First-principles data

[r²SCAN] ordered Ga₀.₄Al₀.₆ [R3̄m, No. 166]: phonon-limited resistivity at 300 K = 5.1 μΩ cm
[GGA-PBEsol] Sc6Ga2N [Fm-3m], +0.5% biaxial strain in the (001) plane: phonon-limited resistivity at 300 K = 51.7 μΩ cm
[r²SCAN] TiIr [Pnma, No. 62]: phonon-limited resistivity at 300 K = 52.7 μΩ cm
[r²SCAN] Ta2CoAl3 [R-3m], at 10 GPa: phonon-limited resistivity at 300 K = 32.9 μΩ cm
[GGA-PBEsol] aluminum [Fm3̄m, No. 225], +3.38% shear strain between [001] and [110]: phonon-limited resistivity at 300 K = 2.4 μΩ cm; vs experiment: unstrained Al (Fm-3m): resistivity 2.7 μΩ cm
[GGA-PBEsol] TaVSi [Imma, No. 74]: phonon-limited resistivity at 300 K = 39.9 μΩ cm
[r²SCAN] cobalt digermanide [Pnnm, No. 58]: phonon-limited resistivity at 300 K = 29.9 μΩ cm; vs experiment: CoGe2 (phase not stated): resistivity 35 μΩ cm
[r²SCAN] Cu₆SnSb [Fm3̄m, No. 225], on the lattice of Rh6SnSb: phonon-limited resistivity at 300 K = 11.0 μΩ cm